Computed values

m-hafnium(IV) oxide, La–Cu defect pair (La_Hf–Cu_i), ground-state structure at each charge state q; HSE (remark: not checked against measurements); relaxation volume in charge state +1 with the Fermi level at the valence band maximum 20.4 Å³; relaxation volume for q = +1, E_F at the CBM 20.5 Å³